Computed values

* ScTi₃Bi₂P₂ [P3m1], P3m1 chemical order, 26% hetero-pairs: DFT (r2SCAN) ρ 7.059 g/cm^3, average nearest-neighbor distance ⟨d_NN⟩ 2.593 Å, lattice parameter a 3.713 Å, c lattice constant 26.34 Å
* ScRh₄Al₃ [Pmmm]: MS-PBEl N(E) within ~0.2 eV of E_F 0.260 states/eV per atom
* 1T-PtSe₂ [P3̄m1]: DFT-LDA (remark: doubtful: it relaxed to a cell whose proportions differ from the given one's by over 8%) N(E) within ~0.2 eV of E_F 0.275 states/eV per atom, mean Fermi speed 4.933 10⁵ m/s
* PtNi₃Si₂ [P6̄m2], under 3 GPa: WC calculated E_gap 0.00 eV
* B₅PAs₃Sb [R3m]: DFT (PBEsol) effective mass of electrons 0.32 m_e
* PtZn₂Ga [P6₃/mmc]: PET-OMat-S (machine-learned potential) heat of formation -0.42 eV atom⁻¹
* CaCrCoC₂ [I4̄m2]: PET-OMat-S (machine-learned potential) wavenumber of the lowest-lying optical phonon at the Brillouin zone centre (negative if imaginary) 110.8 cm^-1
* Ag₂Ta₂Se₅S [Cm], +2% uniaxial deformation along [010]: DFT (r2SCAN) N(E) within ~0.2 eV of E_F 0.022 states/eV per atom, strain energy 3.402 meV atom⁻¹, applied uniaxial stress (σ > 0 for tension) 2.615 GPa